SrAs2Se2S2 (space group P1) / HSE06 / energy of mixing ΔE_mix (reference states: SrAs2S4 and SrAs2Se4, both in space group P1) -5.571 meV atom⁻¹
SnHgSe2 (space group R3m) / BEEF-vdW / volume 35.0 Å³ per atom
InTe (space group R-3m), ultrathin sheet, 1-layer slab / optB86b-vdW / EA 4.19 eV
Ni2Se3S, sheet / HISS / computed largest energy gap near the Fermi level 0.586 eV / computed highest occupied to lowest unoccupied eigenvalue gap 0.586 eV
D019 Fe3Sn (space group P6_3/mmc), platinum at the tin position, 1/6 substitution / r²SCAN+rVV10 (remark: doubtful) / total spin moment per cell 47.53 μB
Sc6RuP2 (space group P-62m) / PBEsol / formation energy -0.87 eV/atom
In8PAs6Sb (space group Pmm2), neutral fluorine interstitial, 32-atom host supercell, chemical potentials taken from the elemental phases / BLYP (remark: doubtful: it includes the strain energy of another functional's geometry) / E_form -2.02 eV
V2Ru2Ga (space group Cmcm) / MACE-MPA-0 (machine-learned potential) / volume 13.7 Å³ per atom
C14 Laves phase KAg2, (10-10) face, slab thickness = 5.0 Å / PBEsol / E_vac − EF 2.60 eV
Cd3S2Se (space group Fdd2), tellurium at the selenium position, 1/4 substitution / r2SCAN / cell length a 8.480 Å / b 25.45 Å / c 11.98 Å / mean distance between the dopant and its 4 nearest neighbours 2.793 Å / relative change in volume per atom 1.701 %
In5Cl3I2 (space group C2/m) / r2SCAN / formation energy -0.79 eV/atom
Sc3CoCu2 (space group Cmmm) / SevenNet-0 (machine-learned potential) / formation energy -0.34 eV/atom
Ba2MgGe2O7 (space group P-421m), S substituting for O (next to 1 Ge), 1 in 14 / r²SCAN+D3(BJ) (remark: doubtful: it includes the strain energy of another functional's geometry) / ΔE_sub 2.38 eV
In5P4As (space group I-4) / r2SCAN / cell length a 9.399 Å / c 5.945 Å / volumetric mass density 4.888 g/cm^3 / average nearest-neighbor distance 2.565 Å / separation of the closest pair of atoms 2.557 Å
Ta7NbC8 (space group R-3m) / PET-OMat-S (machine-learned potential) / elastic constant C44 213.2 GPa / isotropic Poisson ratio (VRH) 0.266
ZrTi2Nb6 (space group C2/m), (010) surface, 9.2 Å film / HSE12s / E_vac − EF 4.44 eV